DFT results

crystal  case  method  remark  isotropic ²⁷Al HFCC [MHz]  ²⁷Al dipolar hyperfine coupling b (A_∥ = a_iso + 2b) [MHz]
2H-AlN  Ni_Al defect, charge -1, spin 1, about Cs symmetry, nucleus: Al with 4 N at 1.85 to 1.92 Å, 3.06 Å from the atom with the most spin  DD-PBE0 on HSE06 geometries  the isotropic part lacks core polarization  -1.91  0.56